Calculated properties

## OH adsorbed on W(110), surface cell area 1.14 nm²
r2SCAN+rVV10//rev-vdW-DF2 results
E_form per adsorbate (mean, 0.9 nm⁻², reference states H₂O(g), H₂(g)): -1.49 eV
E_form per adsorbate (mean, 3.5 nm⁻², reference states H₂O(g), H₂(g)): -1.46 eV
E_form per adsorbate (mean, 5.3 nm⁻², reference states H₂O(g), H₂(g)): -1.44 eV
E_form per adsorbate (mean, 7.0 nm⁻², reference states H₂O(g), H₂(g)): -1.43 eV
E_form per adsorbate (mean, 8.8 nm⁻², reference states H₂O(g), H₂(g)): -1.42 eV
E_form per adsorbate (mean, 10.5 nm⁻², reference states H₂O(g), H₂(g)): -1.42 eV